Computed values

When Tl$_2$BeSnF$_6$ in P1 is calculated with r2SCAN shifted to the HSE06 gap, the refractive index at 589 nm (at 7° from b) is 1.79, the refractive index at 589 nm (at 20° from c) is 1.85 and the refractive index at 589 nm (at 8° from a) is 1.87.

When In2Se in Cmcm is calculated with r2SCAN+rVV10, the states at the Fermi level per eV per atom of its element (In 5s) is 0.096, the states at the Fermi level per eV per atom of its element (In 5p) is 0.14 and the states at the Fermi level per eV per atom of its element (Se 4p) is 0.14.

We ran r2SCAN on Ru3P2 in P-3m1 and found that its nearest neighbours (Ru–P) is 2.26 Å.

When FeSb$_2$F$_8$ in P$\bar{1}$ is calculated with r2SCAN+U+rVV10, the electron mass within layers is 2.5 m_e, the electron density of states mass is 4.6 m_e, the effective density of conduction states at 300 K is 2.5e+20 per cm³, the distance to the next conduction band of its spin is 0.00 eV, the hole density of states mass is 22 m_e and the effective density of valence states at 300 K is 2.6e+21 per cm³.